| Formula | Space group | Case | Functional | Atomic volume [Å^3/atom] |
|---|---|---|---|---|
| Li2TaNbO6 | R3 | 1 + 1 superlattice | PET-OMat-S (machine-learned potential) | 10.9 |